First-principles data

Crystal	Symmetry	System	Functional	Remark	Result
10H-silicon carbide	P3m1, #156	(10-10) biaxial strain, ε∥ = +1%, ε⊥ = 0	r²SCAN	-	mean distance to the nearest neighbour 1.892 Å; shortest distance from Si to its first shell of neighbours 1.891 Å; longest distance from Si to its first shell of neighbours 1.911 Å
Ba4As2HBr	R-3m, #166	-	PBEsol	without LO-TO splitting	top optical phonon 574 cm-1
PdNiGe	P4/nmm, #129	+0.75% (110) biaxial strain	PET-OMAD-S (machine-learned potential)	-	volume 13.4 Å³/atom
Ti2V4CN5	P3m1, #156	-	r²SCAN	-	energy of formation -1.21 eV/atom
Cs2KH6N3	Cm	-	PET-OMat-S (machine-learned potential)	-	volume 18.2 Å³/atom
HfMn2Pt9	P-3m1, #164	-	r2SCAN+SOC	-	density of states within about 0.4 eV of the Fermi level 0.636 states/eV per atom; largest spin moment on one atom 4.073 μB; largest orbital moment on one atom, in size 0.013 μB
Ta2CdC	P6_3/mmc, #194	-	HSE06	-	density of states within about 0.2 eV of the Fermi level 0.214 states/eV per atom
Pb2AlNbO6	Fm-3m, #225	shear strain of +3.6% between the [001] and [110] directions	r²SCAN	without LO-TO splitting	top optical phonon 813 cm-1
MoNi2Ru	P4/mmm, #123	-	PBEsol	-	volume 12.3 Å³/atom
InBNP	Pmc21	-	LDA	-	density of states within about 0.2 eV of the Fermi level 0.099 states/eV per atom
ZrPtPdZn	Imm2, #44	constrained to the ZrPtNiZn lattice	PBEsol	-	lowest optical phonon at the zone centre (negative if imaginary) 111.3 cm⁻¹
NbTa2Mo	F-43m, #216	-	r²SCAN	-	electron-phonon coupling constant λ 0.715; electrons' mean free path at 300 K 5.011 nm
Mg2Pd3As	C2/m	-	LDA	-	calculated band gap 0.00 eV
LaPtGe3	I4mm, #107	-	PBEsol	-	lowest optical phonon at the zone centre (negative if imaginary) 78.05 cm⁻¹
ordered Ga0.2Sc0.8N	I4/m, #87	-	PBEsol	-	energy of formation -1.67 eV/atom
Sc2SSe2	Immm	+1.5% biaxial strain in the (001) plane	PET-OMat-S+D3(BJ) (machine-learned potential)	-	energy relative to the unstrained cell 5.011 meV/atom; mean in-plane stress, positive in tension 2.340 GPa
MgAu2SnTe4	I-4, #82	-	PET-MAD-S 1.6 (machine-learned potential)	-	volume 32.9 Å³/atom
Pd2Zn3	P-3m1	-	PBEsol	-	energy of formation -0.34 eV/atom
CrAlSe3	Cmc2_1, #36	-	r2SCAN+rVV10	-	lowest optical phonon at the zone centre (negative if imaginary) 57.45 cm⁻¹
ordered Hf0.25Zr0.25Ti0.5N	Pmm2, #25	-	PBEsol	without LO-TO splitting	top optical phonon 684 cm-1
Cu2Si	P-62m, #189	-	PBEsol	-	energy of formation -0.04 eV/atom
CsYW2O8	P-3m1, #164	-	HSE06	-	calculated smallest direct gap 6.293 eV
RbK4AgSb2	R-3m, #166	-	HSE06	-	calculated smallest direct gap 1.528 eV
Mg2PdAg	Fm-3m, #225	-	r²SCAN	-	energy of formation -0.47 eV/atom